First-principles data

## Sc-Cu compound ScCu5 in #216
HSE12s results
D(E) averaged from about 0.4 eV below to about 0.4 eV above EF: 0.422 states/eV per atom

## triclinic BiTaO4, ruthenium-for-bismuth substitution (site 2 of 2), 1 in every 4 substituted
DFT (PBEsol) results
net spin magnetic moment per cell: 3 Bohr magnetons
maximum local spin moment: 1.750 Bohr magnetons

## Y-Ag-In compound YAg2In, (110)-cut slab, about 10 Å thick, with gold in place of the outermost silver
DFT (PBEsol) results
mean distance to the closest neighbouring atom: 2.912 angstrom
z_max − z_min of the atomic positions: 7.641 angstrom
substituent–host nearest-neighbor distance in the film: 2.889 angstrom

## K4Cu2AsSb in #38
DFT (r2SCAN) results
lattice parameter a: 6.131 angstrom
lattice parameter b: 10.30 angstrom
unit-cell edge length c: 7.650 angstrom

## Y3Au4Ga2 in C2/m, (010) surface, 9.0 Å film
DFT (r2SCAN) results
vacuum work function: 4.0 eV

## PtNiF2 (platinum nickel fluoride) in #166, neutral interstitial fluorine, 36-atom host supercell
DFT (r2SCAN) results
displacement d_max of the most displaced host atom: 0.284 angstrom

## ZrV2B2 (zirconium vanadium boride) in #139, (100)-oriented surface, slab thickness = 10.2 Å
hybrid DFT (HSE06) results
remark: doubtful: it includes the strain energy of another functional's geometry
surface energy γ: 3.3 J m-2

## In2MnZr2Se6 (indium manganese zirconium selenide) in #12
hybrid DFT (HSE06) results
maximum local spin moment: 4.481 Bohr magnetons